Calculated properties

Within HSE12s, the (110) surface of Ti3Cu2Ga (P4/mmm) (7.9 Å film) is found to have a N(E) within ~0.2 eV of EF of 0.854 states/eV per atom. Mg3Ga (111) (Pm-3m) (t_film = 10.0 Å) was studied in DFT (PBEsol) (remark: doubtful), where its N(E) within ~0.2 eV of EF equals 0.346 states/eV per atom.